Sn2TiO4 (tin titanium oxide) [P4_2/mbc], W(Ti), 1 in 4 | MS0 (remark: doubtful) | net spin moment of the cell: 0.054 μB
intermetallic Co8Al(110) [I4/mmm], 10.5 Å film | r2SCAN+rVV10 | net magnetic moment: 1.56 μB/atom
intermetallic Nb5In(110) [P4/mmm], 4.8 Å film | DFT (PBEsol) | density of states within about 0.2 eV of the Fermi level: 1.405 states/eV per atom
K3BAs2(110) [C2/c], 19.0 Å film | DFT-LDA | calculated band gap: 1.08 eV